Computed values

| crystal | symmetry | system | theory | highest spin moment of any atom [μB] |
|---|---|---|---|---|
| Mn2PbO4 | Ama2, orthorhombic | - | PBE+U | 3.940 |
| Mo2VReS8 | P-6m2, hexagonal | +2% biaxial strain in the (0001) plane | HSE06 hybrid DFT | 1.107 |